Computed values

DFT-r2SCAN gives intermetallic TaMoW₆ [R3̄m] ((1,1) superlattice) a mass density of 17.82 g cm⁻³, a mean distance to the closest neighbouring atom of 2.749 Å, a lattice parameter along the a axis of 9.002 Å, a c-axis length of 5.498 Å, a Ta–neighbour distance averaged over the 8 closest atoms of 2.754 Å and a Mo–neighbour distance averaged over the 8 closest atoms of 2.754 Å.
DFT-PBE gives HfGeZr₂O₈ [P1] ((2,2) superlattice) a mass density of 6.758 g cm⁻³, a mean distance to the closest neighbouring atom of 1.968 Å, a lattice parameter along the a axis of 5.065 Å, a lattice constant b of 5.078 Å, a c-axis length of 10.82 Å and a Hf–neighbour distance averaged over the 7 closest atoms of 2.172 Å.
DFT-r2SCAN predicts that intermetallic Cu₂RhNiAl₄ [Pmm2] has a mass density of 6.469 g cm⁻³, a mean distance to the closest neighbouring atom of 2.519 Å, a lattice parameter along the a axis of 2.950 Å, a lattice constant b of 4.145 Å, a c-axis length of 8.325 Å and a Cu–neighbour distance averaged over the 8 closest atoms of 2.562 Å.
DFT-r2SCAN gives ordered Cs₀.₅Rb₀.₅CuS₂ [Amm2] ((3,3) superlattice) a mass density of 2.910 g cm⁻³, a mean distance to the closest neighbouring atom of 2.509 Å, a lattice parameter along the a axis of 19.91 Å, a lattice constant b of 6.020 Å, a c-axis length of 13.53 Å and a Cs–neighbour distance averaged over the 8 closest atoms of 3.590 Å.
DFT-PBE predicts that intermetallic InSn [P4/nmm] ((2,2) superlattice) has a mass density of 6.904 g cm⁻³, a mean distance to the closest neighbouring atom of 3.271 Å, a lattice parameter along the a axis of 3.271 Å, a c-axis length of 10.50 Å, an In–neighbour distance averaged over the 12 closest atoms of 3.444 Å and a Sn–neighbour distance averaged over the 12 closest atoms of 3.402 Å.
PBE+D3(BJ) predicts that Zn4P2IBr [P3m1] (2 + 2 superlattice) has a mass density of 4.534 g cm⁻³, a mean distance to the closest neighbouring atom of 2.386 Å, a lattice parameter along the a axis of 4.012 Å, a c-axis length of 27.86 Å, an I–neighbour distance averaged over the 3 closest atoms of 2.771 Å and a Br–neighbour distance averaged over the 3 closest atoms of 2.653 Å.
DFT-PBEsol predicts that Pb₃CdSe₂S₂ [R3m] ((2,2) superlattice) has a mass density of 7.807 g cm⁻³, a mean distance to the closest neighbouring atom of 2.907 Å, a lattice parameter along the a axis of 4.161 Å, a c-axis length of 40.69 Å, a Se–neighbour distance averaged over the 6 closest atoms of 2.980 Å and a S–neighbour distance averaged over the 6 closest atoms of 2.906 Å.
DFT-r2SCAN predicts that ordered Ba₀.₅Sr₀.₅TiO₃ [P4/mmm] ((1,1) superlattice) has a mass density of 5.609 g cm⁻³, a mean distance to the closest neighbouring atom of 2.137 Å, a lattice parameter along the a axis of 5.591 Å, a c-axis length of 3.947 Å, a Ba–neighbour distance averaged over the 12 closest atoms of 2.808 Å and a Sr–neighbour distance averaged over the 12 closest atoms of 2.779 Å.
PBE+D3(BJ) gives ordered Zr₀.₅Ti₀.₅SeS [P3m1] ((4,4) superlattice) a mass density of 4.734 g cm⁻³, a mean distance to the closest neighbouring atom of 2.552 Å, a lattice parameter along the a axis of 3.556 Å, a c-axis length of 23.13 Å, a S–neighbour distance averaged over the 3 closest atoms of 2.499 Å and a Se–neighbour distance averaged over the 3 closest atoms of 2.606 Å.
DFT-PBEsol gives ordered K₀.₅Na₀.₅LiTe [Pccm] ((2,2) superlattice) a mass density of 3.414 g cm⁻³, a mean distance to the closest neighbouring atom of 2.977 Å, a lattice parameter along the a axis of 7.475 Å, a lattice constant b of 13.07 Å, a c-axis length of 6.596 Å and a K–neighbour distance averaged over the 9 closest atoms of 3.466 Å.
DFT-PBE gives TiPtSi (titanium platinum silicide) [F4̄3m] a mass density of 8.758 g cm⁻³, a mean distance to the closest neighbouring atom of 2.556 Å, a lattice parameter along the a axis of 5.902 Å and a Si–neighbour distance averaged over the 4 closest atoms of 2.556 Å.
DFT-PBE predicts that ordered Zr₀.₅Hf₀.₅O₂ [Cmmm] has a mass density of 7.166 g cm⁻³, a mean distance to the closest neighbouring atom of 2.100 Å, a lattice parameter along the a axis of 6.896 Å, a lattice constant b of 6.911 Å, a c-axis length of 3.245 Å and a Zr–neighbour distance averaged over the 6 closest atoms of 2.115 Å.